Simulation summary

Compound; Case; Theory; Remark; Diffuse scattering fraction 1 - p (0 for specular scattering); (ρ_film − ρ_0)·t/2 for a thick film with two identical surfaces, averaged over current directions [μΩ cm nm]; (ρ_film − ρ_0)·t/2 for a thick film with two identical surfaces, j ∥ [100] [μΩ cm nm]; (ρ_film − ρ_0)·t/2 for a thick film with two identical surfaces, j ∥ [010] [μΩ cm nm]
C54 TiSi2(001) roughened by 0.25 monolayer of its own atoms on random lattice sites; mean of 2 samples, 157 Å² surface cell, with a the shortest axis and c the longest; LAK + Boltzmann transport; "the same calculation in r2SCAN missed its lab check on pure metals; the bare face reconstructs in this cell; a lower electronic state was found but not used"; 0.727; 11.89; 12.91; 10.86